First-principles data

Calculations on MoPt2-type WPt2(010) surface (9.9 Å slab) with LDA (remark: doubtful: it includes the strain energy of another functional's geometry) yield a surface energy of 3.45 J/m2.

Calculations on Mn2Co3Al(010) surface (Cmmm, no. 65) (11.9 Å slab) with r2SCAN+rVV10 yield a surface energy of 3.07 J/m2.

With BEEF-vdW, we obtain for L21 ZrNi2Ga(110) surface (8.5 Å slab) a surface energy of 1.62 J/m2.

With HSE06, we obtain for the (001) surface of europium(II) hydride (EuH2) (Pnma, no. 62) (6.9 Å slab) (remark: doubtful: it includes the strain energy of another functional's geometry) a surface energy of 0.70 J/m2.

Calculations on monoclinic NiTi(001) surface (9.3 Å slab) with rMS-RPBEl (remark: doubtful: it includes the strain energy of another functional's geometry) yield a surface energy of 1.81 J/m2.

With PBEsol, we obtain for Ga3PSb2(11-20) surface (P3m1, no. 156) (6.3 Å slab) a surface energy of 0.58 J/m2.

With rev-vdW-DF2, we obtain for IrRh3(100) surface (I4/mmm, no. 139) (7.6 Å slab) (remark: doubtful: it includes the strain energy of another functional's geometry) a surface energy of 3.01 J/m2.

With r²SCAN, we obtain for PtCu3(100) surface (I4/mmm, no. 139) (5.6 Å slab) a surface energy of 1.86 J/m2.

With PBEsol, we obtain for Ga2GeSe(110) surface (I-42d, no. 122) (10.1 Å slab) a surface energy of 0.60 J/m2.

With HSE03, we obtain for the (11-20) surface of Hf2CSe (R3m) (8.4 Å film) (remark: doubtful: it includes the strain energy of another functional's geometry) a surface energy of 2.17 J/m2.

With MACE-MPA-0 (machine-learned potential), we obtain for Mg2CuAl(110) surface (P4mm, no. 99) (4.2 Å slab) a surface energy of 0.80 J/m2.

With r²SCAN, we obtain for Pd2NiSn4(10-11) surface (R-3m, no. 166) (3.6 Å slab) a surface energy of 0.81 J/m2.

Calculations on KRhF6(11-20) surface (R-3, no. 148) (11.2 Å slab) with PBEsol yield a surface energy of 0.07 J/m2.

Calculations on MgZnSSe(11-20) surface (R3m, no. 160) (8.0 Å slab) with vdW-DF-cx (remark: doubtful: it includes the strain energy of another functional's geometry) yield a surface energy of 0.66 J/m2.

With PBEsol, we obtain for Cs2AgCl7(010) surface (I4/mmm, no. 139) (11.3 Å slab) a surface energy of 0.10 J/m2.

Calculations on La5FeAg2(010) surface (Pbam, no. 55) (6.1 Å slab) with HISS+SOC (remark: doubtful: it includes the strain energy of another functional's geometry) yield a surface energy of 0.65 J/m2.

With PBEsol, we obtain for LaAuS2(001) surface (Pmma, no. 51) (17.3 Å slab) a surface energy of 0.30 J/m2.

Calculations on Bi3AsSe3(010) surface (P21/m, no. 11) (8.4 Å slab) with LDA (remark: doubtful: it includes the strain energy of another functional's geometry) yield a surface energy of 0.51 J/m2.

With HSE06, we obtain for the (11-20) surface of Mg2NiO3 (P-3m1) (4.5 Å film) (remark: doubtful: the run may have ended in a false, metastable or unconverged electronic or spin state) a surface energy of 2.55 J/m2.

Calculations on MgTaRh2(110) surface (P4/mmm, no. 123) (10.7 Å slab) with MACE-MPA-0 (machine-learned potential) yield a surface energy of 1.72 J/m2.

With PBEsol, we obtain for TiV2WN2(010) surface (Imm2, no. 44) (6.3 Å slab) a surface energy of 2.28 J/m2.

With PET-OMAD-S (machine-learned potential), we obtain for the (100) surface of Pb2SnSSe2 (Imm2) (8.5 Å film) a surface energy of 0.32 J/m2.

With r²SCAN, we obtain for CsTlF2(001) surface (C2/m, no. 12) (5.4 Å slab) a surface energy of 0.18 J/m2.

With PBEsol, we obtain for Ti2Si(11-20) surface (P63/mmc, no. 194) (8.8 Å slab) a surface energy of 2.11 J/m2.

Calculations on YbAg2Si2(100) surface (I4/mmm, no. 139) (4.1 Å slab) with r²SCAN yield a surface energy of 1.26 J/m2.

With LDA, we obtain for B2 ScAg(110) surface (7.2 Å slab) (remark: doubtful: it includes the strain energy of another functional's geometry) a surface energy of 1.51 J/m2.

Calculations on PtAg2(100) surface (P2/m, no. 10) (13.9 Å slab) with PET-OMat-S (machine-learned potential) yield a surface energy of 0.90 J/m2.

With mBEEF, we obtain for the (110) surface of Pd2AgSb (Fm-3m) (4.6 Å film) (remark: doubtful: it includes the strain energy of another functional's geometry) a surface energy of 0.64 J/m2.

Calculations on Ti2Bi(100) surface (I4/mmm, no. 139) (6.1 Å slab) with LDA (remark: doubtful: it includes the strain energy of another functional's geometry) yield a surface energy of 1.53 J/m2.

With r²SCAN, we obtain for the (10-10) surface of ZrIrP (P-62m) (11.0 Å film) a surface energy of 2.08 J/m2.

Calculations on the (001) surface of KTlCl4 (I41/a) (7.5 Å film) with mBEEF (remark: doubtful: it includes the strain energy of another functional's geometry) yield a surface energy of 0.12 J/m2.

Calculations on SrNi2Ge2(101) surface (I4/mmm, no. 139) (15.3 Å slab) with PET-OMat-S (machine-learned potential) yield a surface energy of 0.92 J/m2.